Q: What does DD-RSH-CAM give for N$_{S}$ in SrCuScS$_3$ in Cmcm, #63 (4c site (0, 0.93, 0.25))?
A: The (2+/-) thermodynamic transition level above the valence band edge is 0.42 eV and the (2+/-) thermodynamic transition level below the conduction band edge is 1.97 eV.